DFT results

DFT-PBEsol predicts that Sc2Hf2O7 in C2/m has a static relative permittivity of 15.0.

DFT-PBEsol gives copper zinc silicon sulfide in Pmn2_1 (under 10 GPa pressure) a static relative permittivity of 9.4.